DFT results

compound	space group	functional	lattice constant a [angstrom]	unit-cell parameter b [angstrom]	c [angstrom]	theoretical density [g/cc]	mean nearest-neighbour (NN) spacing [angstrom]	lattice angle β of the conventional cell [deg]	expt.
Cu3Al2	C2/m	DFT (PBEsol)	8.624	2.952	6.303	6.433	2.519	128.1	Cu3Al2 (δ): density = 6.25 g/cm³